Calculated properties

[r2SCAN with HSE06's shift] a-Ge35Sb21Se44 (remark: a learned potential made the glass; this method failed a lab check: Tauc gap, between like materials): theoretical Tauc gap = 0.628 eV
[r2SCAN] amorphous 95.3ZrO2–4.7Ta2O5 (mol%) (remark: a learned potential made the glass): static dielectric constant = 26.533
[r2SCAN+rVV10] a-Hf18.18Si18.18O45.45N18.18 (remark: a learned potential made the glass): electronic dielectric constant = 3.86, static dielectric constant = 12.3
[r2SCAN+rVV10] amorphous Si57H43 at 1.873 g/cm³ (remark: a learned potential made the glass; this method failed its lab check; its conductivities tend to be low): Allen-Feldman thermal conductivity (600 K) = 0.514 W/(m K)
[HSE06] amorphous TeO2, Sr on Te's site, mean over sites (remark: this method failed its lab check; a learned potential made the glass; the carrier often lies away from the defect): transition level above valence band (0/-1) = 2.17 eV, transition level below conduction band (0/-1) = 1.75 eV, transition level above valence band (-1/-2) = 1.00 eV, transition level below conduction band (-1/-2) = 2.93 eV, transition level above valence band (0/-2) = 1.59 eV, transition level below conduction band (0/-2) = 2.34 eV
[HSE06] amorphous InGaZnO4, Pt(In) center (remark: this method failed its lab check; a learned potential made the glass; often metastable): standard deviation over sites of the transition level above valence band (-1/-2) = 0.32 eV, standard deviation over sites of the transition level above valence band (-1/-3) = 0.44 eV
[r2SCAN] Fe74Zr13Si7Co6 metallic glass (remark: a learned potential made the glass; some cells are partly ordered): harmonic heat capacity (500 K) = 0.412 J/(g K), harmonic heat capacity (600 K) = 0.416 J/(g K)
[r2SCAN] a-Si0.6Al0.4O1.265N0.357 (remark: a learned potential made the glass): static dielectric constant = 7.166